DFT results

| compound | space group | case | theory | mean C–Mo distance (defect C to 3 Mo neighbours) [angstrom] |
|---|---|---|---|---|
| 2H-MoS2 | P6_3/mmc | pair made of chlorine replacing sulfur and carbon replacing sulfur, 2H polytype, at the measured lattice, charge +1, C3v symmetry | PBEsol | 2.011 |